Computed values

Task: estimate the rVV10 result for the Ga_Ti defect in 1T-titanium ditelluride (#164) (1 of 9 replaced).
Answer: substitution energy 2.0 eV

Task: estimate the N12 result for F substituting for O (next to 6 Sr) in Sr3CaO4 (Pm-3m) (1 in 16) (remark: doubtful: it includes the strain energy of another functional's geometry).
Answer: substitution energy 0.5 eV

Q: What does DFT (PBEsol) give for Ca substituting for Nb in Nb3Te4 (P63/m) (1 in 12)?
A: The substitution energy is -0.6 eV.

Q: What does SOGGA give for Fe substituting for Mn (15-fold site) in Mn5Si3 (P63/mcm) (1 in 20) (remark: doubtful: it includes the strain energy of another functional's geometry)?
A: The substitution energy is 0.1 eV.